hybrid DFT (HSE06) run on HfSnS₄, atomically thin sheet, cell parameters taken from TiSnS₄ finished: calculated energy gap = 0.97 eV
DFT-PBE run on HfWCN [#123] finished: lowest zone-centre optic mode frequency (negative when imaginary) = 83.52 cm^-1
DFT (LDA) run on manganese gallium nitride (Mn₃GaN) [#221], +1.5% (001) biaxial strain, out-of-plane dimension fixed finished: net magnetization = 0.60 μB/atom
PET-MAD-S 1.6 (machine-learned potential) run on In5Ga3 [Pmmm], +4.5% shear strain between [001] and [010] finished: energy difference ΔE with respect to the unstrained lattice = 0.873 meV/atom, tangential stress = 0.251 GPa